Crystal  Space group  Method  Incompressibility [GPa]
Nb5FeO14  C2/m, #12  r2SCAN  168